{"compound": "bare Ge(100), with buckled dimers (p(2×2))", "system": "surface Ge atom (bonded to 3 Ge, and to Se of the adsorbate; 0.4 Å below the adsorbate-free surface's top heavy atom) beside reacted H2Se (split into HSe (on Ge) and H (on Ge)), coverage 0.78 per nm²", "method": "r2SCAN on r2SCAN+rVV10 geometries", "remark": "other products may be lower", "ground-state partial charge on Ge from Bader analysis [e]": 0.21, "Bader charge on Ge in the core-hole state, including the charge of the hole [e]": -0.09}